Calculated properties

HSE06 on r2SCAN geometries gives Ti interstitial migration in Ta$_{4}$N$_{5}$ [I4/m, No. 87] (remark: not checked against measurements) an upper bound on the 3D migration barrier of 5.48 eV.